When Cd6 S4 Se1 Te1 in Cm, no. 8 is calculated with r2SCAN, the calculated energy gap is 1.39 eV.

When B4CO4 in I-4 is calculated with HSE06, the calculated energy gap is 7.06 eV.